First-principles data

According to DFT-PBE, Sn2GeSiO8 (space group C2, No. 5) (remark: doubtful: the cell and its end members may not have kept one structure) has a formation energy referenced to the C2 phases of Ge3SiO8 and Sn3SiO8 of -4.963 meV/atom.

According to DFT-PBEsol, SnGe2SiO8 (space group C2, No. 5) (remark: doubtful: the cell and its end members may not have kept one structure) has a formation energy referenced to the C2 phases of Ge3SiO8 and Sn3SiO8 of 45.68 meV/atom.